Calculated properties

DFT-r2SCAN predicts that tetragonal NiLa₂Ba₄O₈ [I4/mmm, No. 139] has a ΔE_f of -2.8 eV/atom.
r2SCAN (on a learned potential's structures, which DFT didn't relax again where its forces were small, with any size correction from that potential's own relaxations) gives cubic Sc₂Ni₂O₇ [Fd3̄m, No. 227] (ion: Cu, by: interstitial, directions: 1) a Cu interstitial migration barrier of 2.20 eV.
DFT-PBEsol predicts that ⅔ Cl + ⅓ H on Ge(111) at +0.5% strain (remark: counted from the hydrogen-terminated face) has a surface stress change Δτ of -0.282 N/m.
DFT-PBE predicts that Pa3Sb [Pm-3m] has a mass density of 13.85 g cm⁻³, a cohesive energy of 6.24 eV/atom and a N(E_F) of 1.99 per eV per atom.
DFT-r2SCAN predicts that tetragonal SnNi₂Y₅ [I4/mcm, No. 140] has a magnetization M of 0.0 μ_B/atom.
DFT-r2SCAN predicts that LiLa2Mg3 [P4332] has a mass density of 3.55 g cm⁻³, a formation energy with respect to competing phases of 24 meV per atom, a cohesive energy of 2.52 eV/atom and a N(E_F) of 0.74 per eV per atom.
r2SCAN+rVV10 predicts that orthorhombic Pt₃B [Cmcm, No. 63] (no spin) has a mass density of 18.37 g cm⁻³, a cohesive energy of 6.37 eV/atom and a N(E_F) of 0.348 per eV per atom.
DFT-PBE predicts that L12 CrCo3 [Pm-3m] has a calculated energy gap of 0.0 eV.
HSE06+D3 predicts that monoclinic zirconium nitride fluoride [P2₁/c, No. 14] has a calculated energy gap of 3.3 eV.
DFT-r2SCAN predicts that double perovskite TaScBa₂O₆ [Fm3̄m, No. 225] has a bulk modulus B_0 of 163 GPa.
VASP (mBJ) gives a 1.05-µm-thick GeSi layer doped at 1 × 10¹⁵ cm⁻³ a V_BR of 31.4 V, a drift velocity of electrons at the breakdown electric field of 0.781 10⁷ cm/s and a field strength for a hole impact ionisation rate of 10⁴ per cm of 0.316 MV/cm.
r2SCAN+rVV10 gives trigonal Hg₂Nb₄C₃(0001) [P3̄m1, No. 164] a specific surface energy of 0.8 J/m².
DFT-r2SCAN gives hexagonal ZnNiDy(112̄1) [P6̄2m, No. 189] (remark: on the NiZn side of (11−21), nearest to Ni) a r²SCAN co-adsorption energy of adjacent CH₄ fragments of -0.22 eV.
band-to-band tunnelling in the simulated diode, from HSE06-matched PBE bands gives a 1-µm-thick GaAs layer doped at 1 × 10¹⁵ cm⁻³ a common logarithm of the tunnelling current at the onset of breakdown of -13.4 A/cm².
DFT-r2SCAN predicts that the (110) surface of BaPdP [P213] has a work function of 1.9 eV.
DFT-r2SCAN gives tetragonal sodium yttrium tetrafluoride [P4/nbm, No. 125] a calculated energy gap of 7.9 eV.